DFT results

Task: estimate the LDA result for ordered Ba₀.₂₅Sr₀.₇₅S [Pm3̄m, cubic] (remark: doubtful: it includes the strain energy of another functional's geometry).
Answer: ΔH_mix relative to BaS (Fm3̄m) and SrS (Fm3̄m) 29.39 meV/atom

Q: What does r2SCAN give for ordered Ba₀.₇₅Sr₀.₂₅S [Pm3̄m, cubic]?
A: The ΔH_mix relative to BaS (Fm3̄m) and SrS (Fm3̄m) is 26.58 meV/atom.